Calculated properties

When neutral V<sub>Nb</sub> (site 1 of 2) in Nb<sub>2</sub>Mo<sub>4</sub>IrAl (space group Pm) (32-atom supercell) is calculated with mBEEF, the density of states N(E) averaged over approximately E<sub>F</sub> ± 0.4 eV is 0.893 states/eV per atom.